Computed values

HSE06 (partly with r2SCAN force constants) + T-matrix and Boltzmann transport run on wurtzite AlN (P63mc), interstitial P, charge -1, no free-carrier scattering, 1e20 defects/cm³, averaged over directions (remark: the same calculation in r2SCAN missed its lab check on dopants that give free carriers; the defect's scattering is probably a little low) finished: lattice thermal conductivity at 300 K (free paths limited by boundaries to 20 nm) = 24.4 W/(m K), lattice thermal conductivity at 300 K (free paths limited by boundaries to 100 nm) = 43.3 W/(m K), lattice thermal conductivity at 300 K (free paths limited by boundaries to 1000 nm) = 60.0 W/(m K)
r2SCAN + T-matrix and Boltzmann transport run on 4H-SiC (P63mc), In on C's site, 4H polytype, hexagonal (h) C site, charge -1, no free-carrier scattering, 1e20 defects/cm³, averaged over directions (remark: this method missed its lab check on dopants that give free carriers) finished: lattice thermal conductivity at 300 K (with only the defect's mass change) = 160 W/(m K)
HSE06 (partly with r2SCAN force constants) + T-matrix and Boltzmann transport run on zinc-blende gallium arsenide, Ge-for-As substitution (Ge_As), charge -1, no free-carrier scattering (remark: the same calculation in r2SCAN missed its lab check on dopants that give free carriers; the defect's scattering is probably a little low; the change in the bonds probably reaches beyond the atoms calculated) finished: lattice thermal conductivity at 300 K (1e17 defects/cm³) = 46.2 W/(m K), lattice thermal conductivity at 300 K (1e18 defects/cm³) = 46.2 W/(m K), lattice thermal conductivity at 300 K (1e19 defects/cm³) = 45.8 W/(m K), lattice thermal conductivity at 300 K (1e20 defects/cm³) = 43.0 W/(m K), lattice thermal conductivity at 300 K (1e21 defects/cm³) = 31.6 W/(m K)
PBEsol (partly with r2SCAN force constants) + T-matrix and Boltzmann transport run on carbon (Fd3̄m), substitutional Sb (Sb_C), charge +1, no free-carrier scattering (remark: the same calculation in r2SCAN missed its lab check on dopants that give free carriers; from a small supercell, whose images affect the defect strongly) finished: lattice thermal conductivity at 300 K (1e17 defects/cm³) = 2280 W/(m K), lattice thermal conductivity at 300 K (1e18 defects/cm³) = 2100 W/(m K), lattice thermal conductivity at 300 K (1e19 defects/cm³) = 1420 W/(m K), lattice thermal conductivity at 300 K (1e20 defects/cm³) = 466 W/(m K)